Simulation summary

When Föppl-structure lithium peroxide is calculated with r²SCAN, of the electrons alone, at long wavelengths, the refractive index is 1.696 and the birefringence is 0.303.